{"formula": "free-standing HfO2 slab (parent phase: polar orthorhombic Pca21, orientation: (010), cation layers: 6)", "case": "polar axis c, with 2 × (O added as a peroxide) on each face per 26 Å² cell", "xc": "r2SCAN+rVV10", "remark": "not checked against measurements", "mean bond length of O bound to 4 cations (at the face with the lower vacuum level) [Å]": 2.17, "mean Bader charge of O bound to 4 cations (at the face with the lower vacuum level) [e]": -1.29, "mean bond length of peroxide O bound to 2 cations (at the face with the lower vacuum level) [Å]": 2.32, "mean Bader charge of peroxide O bound to 2 cations (at the face with the lower vacuum level) [e]": -0.69}